Calculated properties

[PBEsol] Cu2InBTe2Se2 (space group No. 1): longitudinal speed of sound in a polycrystal = 4.180 km/s, transverse speed of sound in a polycrystal = 2.174 km/s, elastic Debye temperature = 256.5 K